Calculated properties

## Ag2CuGa2 (space group C2/m, #12)
PBEsol results
avg. NN distance at the Ga site (12 neighbors): 2.786 Å